First-principles data

Calculations on TaMnIr6 [P4/mmm] with MACE-MPA-0 (machine-learned potential) yield a VRH shear modulus G of 195.7 GPa, a Young's modulus (Voigt–Reuss–Hill average) of 490.6 GPa, a second-order elastic constant C11 of 626.4 GPa, a second-order elastic constant C12 of 150.7 GPa, a second-order elastic constant C13 of 226.3 GPa and a second-order elastic constant C33 of 521.7 GPa.

With BLYP, we obtain for SrTaBiO6 [P312] a calculated smallest valence-to-conduction band gap at the same k-point of 1.867 eV.